| Compound | Case | Functional | Remark | Result |
|---|---|---|---|---|
| a-InGaO (In:Ga = 2:1) | O atom (neighbours Ga at 1.84 Å (which has 4 O), In at 2.14 Å (5 O), In at 2.15 Å (6 O)), defect-free, melt-quenched sample 6, broadened by 1 eV, energy scale aligned to the experimental peak of ZnO | r²SCAN with half a core hole | not checked against measurements; a learned potential made the glass | peak cross-section of the O K-edge absorption (1st of 4 peaks) 1.00 Mb; peak cross-section of the O K-edge absorption (2nd of 4 peaks) 0.90 Mb; peak cross-section of the O K-edge absorption (3rd of 4 peaks) 0.92 Mb; peak cross-section of the O K-edge absorption (4th of 4 peaks) 0.45 Mb |
| a-InGaO (In:Ga = 1:1) | O atom (neighbours Ga at 1.92 Å (which has 4 O), In at 2.15 Å (5 O), In at 2.25 Å (6 O), In at 2.34 Å (6 O); 3.96 Å from the defect) at an O vacancy (charge +2; the missing O was bonded to 1 In and 2 Ga; nearest metals Ga at 2.1 Å, In at 2.3 Å, Ga at 2.4 Å, Ga at 3.0 Å and In at 3.5 Å), broadened by 1 eV, energy scale aligned to the experimental peak of ZnO | r²SCAN with a full core hole | not checked against measurements; a learned potential made the glass | peak cross-section of the O K-edge absorption (1st of 2 peaks) 0.87 Mb; peak cross-section of the O K-edge absorption (2nd of 2 peaks) 1.05 Mb |
| amorphous phase of In-Ga-Zn-O with 3:2:1 cation stoichiometry | mean spectrum of 8 random O atoms, defect-free, melt-quenched sample 3, broadened by 1 eV, energy scale aligned to the experimental peak of ZnO | r²SCAN with a full core hole | not checked against measurements; a learned potential made the glass | peak cross-section of the O K-edge absorption (the only peak) 0.94 Mb |
| reduced-density amorphous InGaZnO4 (ρ = 5.53 g cm⁻³) | O atom (neighbours Ga at 1.81 Å (which has 4 O), In at 2.09 Å (5 O), In at 2.15 Å (5 O), Zn at 2.37 Å (5 O)), defect-free, melt-quenched sample 8, broadened by 1 eV, energy scale aligned to the experimental peak of ZnO | r²SCAN with half a core hole | not checked against measurements; a learned potential made the glass | peak cross-section of the O K-edge absorption (1st of 3 peaks) 0.71 Mb; peak cross-section of the O K-edge absorption (2nd of 3 peaks) 1.02 Mb; peak cross-section of the O K-edge absorption (3rd of 3 peaks) 1.03 Mb |